At the r2SCAN+rVV10 level, a surface Zr atom (bonded to 6 O, and to N of the adsorbate; 1.5 Å below the adsorbate-free surface's top heavy atom) beside the adsorbed product of the step O-Zr(NMe2)3* + H2O → O-Zr(NMe2)2(OH)* + HNMe2 (earlier: Zr(NMe2)4 binds at O-H and loses NMe2 as HNMe2) on hydroxylated monoclinic ZrO2(-111) surface (4.5 bridging OH/nm²) (adsorbed at a surface density of 0.75 × 10¹⁴ per cm²) (remark: the product may have lower forms) shows a minimum Zr–O bond length of 2.08 Å, a longest Zr–O bond length of 2.31 Å and a bond length between surface Zr and adsorbate N of 2.43 Å.